Calculated properties

Zn$_5$Te$_4$Se in R3m, No. 160, temperature: 300, mass of: Se, mass: 32.1; Boltzmann equation in r2SCAN, with Se's mass set to 32.1; Tr(κ$_{ph}$)/3 at T = 300 K from the phonon Boltzmann equation at the r2SCAN level, with one atomic species assigned a different mass 10.76 W m⁻¹ K⁻¹; largest eigenvalue of κ$_{lat}$ (r2SCAN, phonon BTE, T = 300 K, one element's mass altered) 11.57 W m⁻¹ K⁻¹; lowest directional κ$_L$ at 300 K (r2SCAN, phonon BTE, mass of one element altered) 9.14 W m⁻¹ K⁻¹; κ$_L$,max/κ$_L$,min at 300 K (r²SCAN, BTE, mass of one element modified) 1.27; mean phonon thermal conductivity of the isotopically pure crystal at 300 K from the Boltzmann transport equation in r2SCAN, with the mass of one element altered 11.07 W m⁻¹ K⁻¹; average frequency-normalised phonon broadening at 300 K from Boltzmann transport in r2SCAN with a modified mass for one element 1.50 %
alpha-Mg$_2$C$_3$; r2SCAN; density 2.24 g/cc; formation energy with respect to competing phases 59 meV atom⁻¹; atomization energy per atom 5.19 eV per atom; vs expt.: density = 2.204 g/cm³ (X-ray)
LaPd$_2$Al$_2$ in P4/nmm, No. 129; r2SCAN; cell volume per atom 19.7 Å³/atom
Bi$_2$Se$_3$ in R$\bar{3}$m, No. 166, temperature: 300; Boltzmann equation in PET-MAD, on a structure that the potential relaxed and DFT didn't; mean lattice thermal conductivity κ$_L$ at 300 K (BTE, machine learning potential) 1.85 W m⁻¹ K⁻¹; maximum directional lattice thermal conductivity κ$_{lat}$ at T = 300 K (BTE with MLIP force constants) 2.40 W m⁻¹ K⁻¹; phonon thermal conductivity κ$_{ph}$ in the direction where it is lowest, from the Boltzmann equation with an ML potential at 300 K 0.77 W m⁻¹ K⁻¹; ratio of largest to smallest principal lattice thermal conductivity at 300 K from the phonon Boltzmann equation with a machine-learnt potential 3.10; average lattice thermal conductivity without isotope scattering at 300 K from the Boltzmann transport equation with a machine-learned interatomic potential 1.86 W m⁻¹ K⁻¹; MLIP-BTE average phonon linewidth normalized by frequency at 300 K 3.83 %; vs expt.: thermal conductivity = 2.4 W/(m K) (tetradymite, 300 K)
Bi4Te3S3 in R3m; r2SCAN+rVV10; frequency of the lowest Γ-point optical mode 14 cm-1; ω$_{max}$(Γ) with LO–TO splitting 239 cm-1; out-of-plane ε$_0$ 15.31
Sr$_4$Se$_3$ in R$\bar{3}$m, No. 166; r2SCAN+rVV10; cell volume per atom 34.3 Å³/atom
LiSnP in P6$_3$mc, No. 186; HSE06; calculated smallest valence-to-conduction band separation at the same k-point 1.53 eV; calculated band gap in the presence of spin-orbit coupling 0.90 eV
CaIn$_5$O$_8$ in R$\bar{3}$m, No. 166; r2SCAN; spin polarization of the current (negative for minority spin) 0.00 %; minimum plasma energy ħω_p over all directions 2.96 eV; largest principal value of the plasma frequency tensor 3.18 eV; resistivity–mean free path product 43.1 10⁻¹⁶ Ω m²; ρ$_{0λ}$ along the optimal transport axis 40.4 10⁻¹⁶ Ω m²; resistivity times electron mean free path along the axis where the product is largest 44.5 10⁻¹⁶ Ω m²
Pr$_2$ZnSb$_4$ in P$\bar{4}$m2, No. 115; r2SCAN; shear elastic modulus 30 GPa; tensile modulus 77 GPa
LiCa$_2$CuN$_2$ in P4$_2$/mnm, No. 136; r2SCAN+rVV10; formation energy per atom -0.79 eV per atom
Pt$_3$Ge$_2$ in Cmcm, No. 63; r2SCAN; density 14.99 g/cc; formation energy with respect to competing phases 10 meV atom⁻¹; atomization energy per atom 5.40 eV per atom; density of states at the Fermi level 0.36 per eV per atom
YAlO$_3$ perovskite(100) surface; r2SCAN; surface energy σ 1.81 J/m^2
Zr$_4$CuGe in I422, No. 97; PBEsol; ω$_{log}$ 14.4 meV; intrinsic London penetration depth 82 nm; superconducting coherence length in the clean limit 53 nm; spread of SC gap Δ(k) over the FS 38 %; electron–phonon coupling constant times mean square phonon energy 182 meV²
LiInSi$_2$O$_6$ pyroxene, temperature: 300, mass of: Li, mass: 23.0; Boltzmann equation in r2SCAN, with Li's mass set to 23; wave-like tunneling fraction of the lattice thermal conductivity at 300 K from the Boltzmann transport equation in r2SCAN with the mass of one element altered 8.07 %; four-phonon contribution to the total scattering rate of heat-carrying phonons at 300 K with one element's mass modified (BTE, r2SCAN) 9.5 %; κ-weighted median phonon MFP at 300 K with mass substitution on one element (Boltzmann transport, r2SCAN meta-GGA) 38.0 nm; a-axis lattice thermal conductivity κ$_{lat}$ at 300 K with mass substitution on one element (r2SCAN, phonon BTE) 5.02 W m⁻¹ K⁻¹; b-axis lattice thermal conductivity at 300 K (BTE, r2SCAN) with the atomic mass of one element changed 5.55 W m⁻¹ K⁻¹; κ$_L$ along c at 300 K (r2SCAN BTE, mass of one atomic species changed) 9.27 W m⁻¹ K⁻¹
ZnAl2GeN4 in I-42m; HSEsol; calculated smallest valence-to-conduction band separation at the same k-point 4.35 eV; density 4.83 g/cc; formation energy with respect to competing phases 11 meV atom⁻¹
Hf$_2$NbGe$_2$ in P4/mbm, No. 127; r2SCAN, from the optical spectrum; Drude plasma frequency 3.55 eV